Computed values

r2SCAN+U predicts that FrCrF6 in C2/m has a density-of-states mass of conduction electrons of 20 m₀, an effective DOS Nc (T = 300 K) of 2.2e+21 cm⁻³, an energy distance to the next-lowest conduction band with the same spin orientation of 0.00 eV, a ΔE from CBM to opposite-spin CBM of 0.84 eV, a mh of 23 m₀ and a DOS effective mass m*_DOS (holes) of 16 m₀. r2SCAN gives BiGeF5 in P1, triclinic a density-of-states mass of conduction electrons of 1.8 m₀, an effective DOS Nc (T = 300 K) of 6.2e+19 cm⁻³, an energy separation between the two lowest conduction bands of 0.19 eV, a mh of 5.3 m₀, a DOS effective mass m*_DOS (holes) of 5.5 m₀ and a hole effective density of states (Nv) at 300 K of 3.2e+20 cm⁻³. r2SCAN+rVV10 gives FrLa2CuS4 in Cmcm, orthorhombic a density-of-states mass of conduction electrons of 0.88 m₀, an effective DOS Nc (T = 300 K) of 2.1e+19 cm⁻³, an energy separation between the two lowest conduction bands of 0.00 eV, a mh of 2.9 m₀, a DOS effective mass m*_DOS (holes) of 4.4 m₀ and a hole effective density of states (Nv) at 300 K of 2.3e+20 cm⁻³. r2SCAN+rVV10 predicts that Fr2Pb2O3 in I2_13, cubic has a density-of-states mass of conduction electrons of 1.2 m₀, an effective DOS Nc (T = 300 K) of 3.3e+19 cm⁻³, an energy separation between the two lowest conduction bands of 0.00 eV, a mh of 0.47 m₀, a DOS effective mass m*_DOS (holes) of 0.44 m₀ and a hole effective density of states (Nv) at 300 K of 7.3e+18 cm⁻³.